DFT (r2SCAN) predicts that CoNTi3 (Cmcm, No. 63) has a volume of 12.6 Å^3/atom. DFT (r2SCAN) gives Cu2Ag2Zn3 (C2/m) a K0 of 118 GPa. r2SCAN+rVV10 gives C5H4CdN10 (P-1, No. 2) a rigidity modulus of 6.8 GPa, a Young's modulus of 17.7 GPa, a Poisson's ratio (μ) of 0.31, a calculated density of 2.37 g/cm³, a K of 15.1 GPa and a universal anisotropy factor AU of 1.6. r2SCAN+U gives CoLi4O6Ti (C2, No. 5) a formation enthalpy of -2.26 eV atom⁻¹. DFT (r2SCAN) gives Hf3In4Mg (Pmna, No. 53) an average QTAIM atomic volume of Mg of 6.9 Å3, an average QTAIM atomic volume of Hf of 19.4 Å3 and an average QTAIM atomic volume of In of 26.7 Å3. DFT (r2SCAN) gives Ni3VTe2Se2 (Cmm2) a μ_V of 0.49 Bohr magnetons, a μ_Te of 0.04 Bohr magnetons and a μ_Se of 0.04 Bohr magnetons. DFT (r2SCAN) predicts that C3In2N6 (R-3c, No. 167) has an average electron effective mass of 0.82 m₀. DFT (r2SCAN) predicts that HfNSc (P3m1, No. 156) has a total spin magnetic moment with spin-orbit coupling of 0.34 μB per formula unit. DFT (r2SCAN) gives ClDyS (P21/c, No. 14) (remark: 4f levels left out) a band-gap shift per unit pressure of -59.3 meV/GPa, a computed change in band gap per unit volumetric strain of 3.45 eV and a K of 58.2 GPa. DFT (r2SCAN) predicts that AlBa2Mg (Cmcm, No. 63) has a Ba-5d N(EF) per eV per Ba atom of 0.81 and an Al-3p N(EF) per eV per Al atom of 0.46. r2SCAN+U gives FeAu3O6 (C2/m) a mean atoms-in-molecules (AIM) charge on Fe of 1.98 e, a mean atoms-in-molecules (AIM) charge on Au of 1.22 e and a mean atoms-in-molecules (AIM) charge on O of -0.94 e. DFT (r2SCAN) predicts that EuO6PtSr2 (P21/c, No. 14) has a resistivity × MFP, worst axis of 101 ×10⁻¹⁶ Ω m² and a spin polarization of the current of 100 %.